{"compound": "zirconium digermanide (ZrGe2)", "space_group": "Cmcm, No. 63", "system": "after r2SCAN structural relaxation, unit cell with c < a < b", "method": "r2SCAN + spin-orbit coupling", "(ρ₀λ)_a, constant mean free path [×10⁻¹⁶ Ω m²]": 21.1, "b-axis ρ₀λ figure of merit in the constant-mean-free-path approximation [×10⁻¹⁶ Ω m²]": 57.1, "ρ₀λ product along c (constant mean free path approximation) [×10⁻¹⁶ Ω m²]": 18.7, "ρλ (constant λ, from direction-averaged σ) [×10⁻¹⁶ Ω m²]": 25.3}
{"compound": "LaNiP", "space_group": "P63/mmc", "system": "r2SCAN structure", "method": "r²SCAN", "(ρ₀λ)_a, constant mean free path [×10⁻¹⁶ Ω m²]": 20.4, "ρ₀λ product along c (constant mean free path approximation) [×10⁻¹⁶ Ω m²]": 71.4, "ρλ (constant λ, from direction-averaged σ) [×10⁻¹⁶ Ω m²]": 26.8}
{"compound": "BaPt", "space_group": "P6_3/mmc, No. 194", "system": "at the r2SCAN equilibrium geometry", "method": "r2SCAN + spin-orbit coupling", "(ρ₀λ)_a, constant mean free path [×10⁻¹⁶ Ω m²]": 56.2, "ρ₀λ product along c (constant mean free path approximation) [×10⁻¹⁶ Ω m²]": 52.1, "ρλ (constant λ, from direction-averaged σ) [×10⁻¹⁶ Ω m²]": 54.8}
{"compound": "Mg3Ir", "space_group": "P6_3cm, No. 185", "system": "at the r2SCAN equilibrium geometry", "method": "r²SCAN", "(ρ₀λ)_a, constant mean free path [×10⁻¹⁶ Ω m²]": 17.6, "ρ₀λ product along c (constant mean free path approximation) [×10⁻¹⁶ Ω m²]": 16.1, "ρλ (constant λ, from direction-averaged σ) [×10⁻¹⁶ Ω m²]": 17.1}